DFT results

Crystal  Method  Remark  εs
amorphous Zr67Al17Ba16 oxide  r2SCAN  a learned potential made the glass  19.4
a-Zn-Hf-In-Zr-O (cation ratio Zn:Hf:In:Zr = 39:27:22:12)  r2SCAN  a learned potential made the glass  17.8
amorphous Ti62La28Nb10 oxide  r2SCAN  a learned potential made the glass  25.7
a-In-Sn-W-O (cation ratio In:Sn:W = 53:27:20)  r2SCAN  a learned potential made the glass  15.6